Crystal & Case & Functional & Remark & Result \\
\hline
amorphous Ga-Zn oxide (Ga:Zn = 5:1) & O atom (bonded to 3 Ga; 2.74 Å from the defect) at an O vacancy holding two H (charge 0; as two H on metals; the missing O was bonded to 3 Ga; nearest metals Ga at 1.8 Å, Ga at 2.1 Å, Ga at 2.2 Å, Ga at 3.1 Å and Zn at 3.4 Å) & HSE06 on r²SCAN geometries & such values missed their lab check; a learned potential made the glass & C_Q(¹⁷O) 5.36 MHz \\
amorphous In-Ga-Zn oxide (In:Ga:Zn = 2:3:1) & O atom (bonded to 3 In and 1 Zn; 3.18 Å from the defect) at interstitial H (charge +1; as a hydroxyl; nearest metals Ga at 2.5 Å, Zn at 2.6 Å, Zn at 2.8 Å, In at 2.9 Å and In at 2.9 Å) & r2SCAN & such values missed their lab check; a learned potential made the glass & C_Q(¹⁷O) 1.13 MHz; ηQ 0.84 \\